Computed values

formula	symmetry	case	method	surface energy γ [J/m2]
ErCoSi	Pnma	(101) surface	r2SCAN	1.3